Computed values

compound, symmetry, case, functional, remark, result
EuZn2CSe, P3m1, -, MACE-MPA-0 (machine-learned potential), -, ΔHf -0.23 eV/atom
P-gold monobromide, -, "-4.5% [100] uniaxial strain, lateral dimensions fixed", PBE+D3(BJ), without LO-TO splitting, highest optical phonon frequency at Γ 242 cm^-1